| Crystal | System | Theory | Remark | Minimum C-N bond distance at the defect site [Å] | Carbon–carbon bond distance in the defect centre [Å] |
|---|---|---|---|---|---|
| beta-Si3N4 | complex of a carbon atom occupying a silicon lattice site and a carbon atom occupying a silicon lattice site, charge state -4, C1 symmetry, close to Cs | PBEsol at r2SCAN's lattice | the structure may be metastable in r2SCAN; further local modes may be missing | 1.198 | 1.319 |